Simulation summary

PBEsol run on monoclinic BiPSe3 in P2_1/m, #11 finished: mean atomic volume = 24.5 Å3/atom
rev-vdW-DF2 run on tetragonal V2Pt3Zn in P4/mmm, #123, +1.6% biaxial strain in the (110) plane finished: mean atomic volume = 14.4 Å3/atom
PET-OMat-S (machine-learned potential) run on rhombohedral MoTiCSi in R3m, #160, at 6 GPa finished: mean atomic volume = 12.6 Å3/atom
GAM run on tetragonal Hg2MgSTe2 in I-4m2, #119, -0.5% biaxial strain in the (110) plane finished: mean atomic volume = 34.1 Å3/atom